Computed values

fluorite-type CaF2(111) covered by Ir(001) by r2SCAN+rVV10 with HSE06 band edges → n-type barrier height 4.76 eV
Cu(111) on SrF2(111) (fluorite structure) by r2SCAN+rVV10 with HSE06 band edges → n-type barrier height 3.78 eV
RhGe on Ge(001) by r2SCAN with HSE06 band edges → n-type barrier height 0.682 eV, p-type barrier height -0.0297 eV
tetragonal TaMoN(001) on top of monoclinic ScNbO4(010), coincidence cell 2 by r2SCAN+rVV10 with HSE06 band edges (remark: this method failed a lab check: a barrier's change between two metals on one substrate) → n-type barrier height 0.597 eV, p-type barrier height 4.54 eV
hexagonal Sr(0001) on top of orthorhombic BaSiN2(010) by r2SCAN+rVV10 with HSE06 band edges (remark: this method failed a lab check: a barrier's change between two metals on one substrate) → n-type barrier height 1.67 eV, p-type barrier height 2.46 eV
cubic ScS(100) on top of cubic Bi2Sn2O7(110) by r2SCAN+rVV10 with HSE06 band edges (remark: this method failed a lab check: a barrier's change between two metals on one substrate) → n-type barrier height 0.383 eV, p-type barrier height 3.13 eV
Fm-3m Ir2P(100) on R-3 CaSnF6(11-20) by r2SCAN+rVV10 with HSE06 band edges (remark: this method failed a lab check: a barrier's change between two metals on one substrate) → n-type barrier height 1.34 eV, p-type barrier height 6.63 eV
orthorhombic Ru2Si(001) on top of rhombohedral YOF(0001) by r2SCAN+rVV10 with HSE06 band edges (remark: this method failed a lab check: a barrier's change between two metals on one substrate) → n-type barrier height 3.17 eV, p-type barrier height 3.48 eV